{"compound": "Hf2CSe MAX phase", "method": "r2SCAN", "density of electronic states g(E) within roughly 0.2 eV on either side of the Fermi level [states/eV per atom]": 0.171}
{"compound": "SrAuPtSi2 (strontium gold platinum silicide)", "space_group": "I-4m2", "method": "r2SCAN", "E_f [eV per atom]": -0.69}